Formula  System  Theory  Remark  Result
free-standing HfO2 slab (parent phase: monoclinic P21/c, orientation: (-111), cation layers: 5)  6 H2O(ads) per side per cell, cell area 44 Å²  r2SCAN+rVV10  not checked against measurements  mean bond length of OH bound to 2 cations (at the surface) 2.20 Å; mean Bader charge of OH bound to 2 cations (at the surface) -0.69 e; mean Bader charge of H2O bound to no cations (at the surface) 0.00 e; mean bond length of H2O bound to 1 cation (at the surface) 2.30 Å; mean Bader charge of H2O bound to 1 cation (at the surface) -0.01 e
Pca2_1 ZrO2 (101) slab in vacuum (8 cation layers)  c-axis polarization, 3 HCl added to each side of the slab, in-plane cell area 37 Å²  r2SCAN+rVV10  not checked against measurements; it may have no barrier to the lower form; only metastable  mean bond length of OH bound to 2 cations (at the polarization's negative face) 2.12 Å; mean Bader charge of OH bound to 2 cations (at the polarization's negative face) -0.67 e; mean bond length of H2O bound to 1 cation (at the polarization's negative face) 2.32 Å; mean Bader charge of H2O bound to 1 cation (at the polarization's negative face) 0.00 e
free-standing Hf0.5Zr0.5O2 slab (parent phase: monoclinic P21/c, orientation: (-111), cation layers: 2)  layered Hf/Zr ordering, 4 adsorbed H2O per face, 44 Å² surface cell  r2SCAN+rVV10  not checked against measurements  mean bond length of OH bound to 2 cations (at the surface) 2.19 Å; mean Bader charge of OH bound to 2 cations (at the surface) -0.70 e; mean Bader charge of H2O bound to no cations (at the surface) -0.02 e; mean bond length of H2O bound to 1 cation (at the surface) 2.35 Å; mean Bader charge of H2O bound to 1 cation (at the surface) 0.00 e
free-standing TiO2 in the rutile structure (P42/mnm, (101) slab, thickness = 6 cation layers)  2×1 lateral supercell (A = 50 Å²), top and bottom surfaces each carrying 2 HF  r2SCAN+rVV10  not checked against measurements  mean bond length of OH bound to 2 cations (at the surface) 2.02 Å; mean Bader charge of OH bound to 2 cations (at the surface) -0.61 e
freestanding (001)-oriented film of θ-phase Al2O3 (C2/m, 6 cation layers thick)  2×1 slab supercell, top and bottom each binding 2 NH3 per 34 Å² cell, (hkl) in the 11.8 × 2.9 × 5.6 Å setting  r2SCAN+rVV10  not checked against measurements  mean bond length of OH bound to 2 cations (at the surface) 1.85 Å; mean Bader charge of OH bound to 2 cations (at the surface) -0.89 e
a free-standing (110) film of 4 cation layers cut from rutile (P42/mnm) GeO2  2×1 cell, with 4 H2O taken up on each face per 36 Å² cell  r2SCAN+rVV10  not checked against measurements  mean bond length of OH bound to 2 cations (at the surface) 1.93 Å; mean Bader charge of OH bound to 2 cations (at the surface) -0.65 e; mean Bader charge of H2O bound to no cations (at the surface) 0.01 e; mean bond length of H2O bound to 1 cation (at the surface) 1.99 Å; mean Bader charge of H2O bound to 1 cation (at the surface) 0.04 e